Within DFT-r2SCAN, an O atom (bonded to 1 In, 1 Ga and 2 Zn; 3.74 Å from the defect) at an O vacancy (charge +2; the missing O was bonded to 2 In and 2 Zn; nearest metals In at 2.4 Å, Zn at 2.4 Å, Zn at 2.5 Å, In at 2.7 Å and Ga at 3.4 Å) in InGaZnO₄ (amorphous, low density, 5.24 g/cm³) (remark: such values missed their lab check; a learned potential made the glass) is found to have a ¹⁷O quadrupole coupling C_Q (eQV_zz/h) of 3.22 MHz and a quadrupolar asymmetry of 0.40.